Calculated properties

single HfSe2 sheet on a polar monolayer In2S3 substrate of the α-In2Se3 structure type, 1x1 on 1x1, misfit strain in the polar layer, its P away from HfSe2, 6-coordinate side at the interface / optB86b-vdW (remark: not checked against measurements; rough, as the gap is nearly or fully closed) / step in the planar-averaged electrostatic potential, upper vacuum minus lower -1.367 V